Calculated properties

When a 5-atom Ru cluster on bare GaN(10-10) (lowest heaped or upright form) is calculated with r2SCAN+rVV10, the Hirshfeld net spin population N↑ − N↓ of the cluster is 1.9 μ_B.